First-principles data

Compound	Symmetry	System	Functional	Remark	Photoluminescence peak energy for radiative recombination of a valence-band hole with the defect in charge state -1 [eV]
ordered ZnSe₀.₂₅S₀.₇₅	P4̄3m	Co_Zn, alloy with an ordered atomic arrangement	r2SCAN with HSE06 band edges	such peaks were too low in GaN; this method missed its lab check on levels	2.27